{"formula": "oxygen vacancy in amorphous indium–gallium–zinc oxide (In:Ga:Zn atomic ratio 3:1:1)", "case": "N = 168 atoms, sample 2", "xc": "DD-PBE0 + transition-state theory with r2SCAN prefactors", "remark": "a learned potential made the glass; not checked against measurements", "log10 of the pre-exponential factor of the diffusion coefficient in cm²/s, q = +2, from 100 to 400 °C": -1.7}
{"formula": "interstitial H in amorphous In-Ga-O with an In/Ga atomic ratio of 3/1", "case": "N = 180 atoms, sample 8", "xc": "HISS + transition-state theory with r2SCAN prefactors", "remark": "a learned potential made the glass; the activation energy is too high, to judge by measurements", "log10 of the pre-exponential factor of the diffusion coefficient in cm²/s, q = +1, from 100 to 400 °C": -1.6}